DFT results

With one-shot HSE06 on r2SCAN+rVV10 orbitals and geometries, we obtain for a substrate-free Hf0.5Zr0.5O2 film 5 cation layers thick, cut parallel to the (111) plane of the non-polar Pbcn crystal (indexed with a = 4.9 Å, b = 5.7 Å, c = 5.2 Å, Hf and Zr on alternating planes, each surface with 2 × (2 F in place of one O) per 48 Å²) (remark: this method missed its lab check; the k-mesh can miss a band edge) an IP (bulk VBM, higher-vacuum-level side) of 9.91 eV and an IE from the bulk valence band edge (lower-E_vac face) of 9.84 eV.